Computed values

We ran r2SCAN on Zr2Fe3Ir [R-3m, No. 166] and found that its largest local moment is 2.73 Bohr magnetons, its magnetization is 0.83 T, its magnitude of the spin polarisation of the Fermi-level density of states is 16 % and its energy of the lowest non-ferromagnetic order relative to the ferromagnetic state is 32 meV per magnetic atom.

When ZrNb2C2 [Immm] is calculated with phonons alone in r²SCAN, at 300 K, the r2SCAN electron mean free path at room temperature is 10.3 nm.

When the HgZn2Te3(130) surface [Imm2, No. 44] is calculated with r2SCAN, the E_surf is 0.32 J m-2.

When GaAl2C [P63/mmc, No. 194] is calculated with r2SCAN, the calculated band gap is 0.00 eV.

When Li2PdH2 [I4/mmm, No. 139] is calculated with r²SCAN+rVV10, the modulus of rigidity is 34 GPa and the elastic modulus is 84 GPa.

We ran r2SCAN on Be2Si2Sb3P [C2, No. 5] and found that its average volume per atom is 22.3 A^3/atom.

We ran r²SCAN+rVV10 on the Sb2AsTe(11-20) surface [R-3m, No. 166] and found that its E_surf is 0.29 J m-2.

We ran r²SCAN+rVV10, from the Fermi surface on Sr3Pd2 [I4/mmm, No. 139] and found that its ⟨ωp⟩ is 3.30 eV.

When BiInTe2 [R-3m, No. 166] is calculated with r²SCAN+rVV10, the average volume per atom is 32.8 A^3/atom.

When LaNi2Al3 [Cmcm, No. 63] is calculated with r2SCAN, the calculated band gap is 0.00 eV.

We ran r²SCAN, harmonic on stannite Cu2HgSnTe4 and found that its RMS displacement of Sn along one axis at 298 K (r2SCAN) is 0.1113 Å.

We ran r2SCAN on MnPtF6 [R-3] and found that its bulk modulus B0 is 27 GPa.

When LaNi2AsN [Cmcm, No. 63] is calculated with r2SCAN, the calculated density is 7.87 g/cm3, the ΔE vs. competing phases is -15 meV per atom, the cohesive energy (E_coh) is 5.01 eV per atom and the DOS at EF is 0.70 per eV per atom.

We ran GW (G0W0 from r²SCAN) on BaSb2O6 [P-31m] (start: r²SCAN) and found that its calculated band gap is 5.76 eV.

We ran r2SCAN on Ba8Ca3Nb5O24 [I4/mmm] and found that its net magnetic moment μ is 0.03 Bohr magnetons per atom.

We ran r²SCAN+rVV10 on SrSCl [Immm] and found that its calculated density is 3.17 g/cm3, its ΔE vs. competing phases is 18 meV per atom and its cohesive energy (E_coh) is 4.39 eV per atom.